monoclinic HfO2 (P21/c), Rh on Hf's site, net spin 0 μB at charge -3 and 1 μB at charge -4, in a metastable form at charge -3; DD-r2SCAN (remark: a lower electronic state was found; one charge is never the lowest (negative U); the host also self-traps holes; such barriers missed their lab check, and real ones can be far lower); E_b (Marcus), hole capture, q = -4: 2.24 eV
diamond cubic Si (Fd-3m), S on Si's site next to a vacancy of Si, net spin 1 μB at charge +1 and 0 μB at charge 0; DD-r2SCAN (remark: the spin is unsure; a lower electronic state was found; other motions may carry the capture; such barriers missed their lab check, and real ones can be far lower); electron capture barrier from Marcus theory (initial charge state +1): 0.06 eV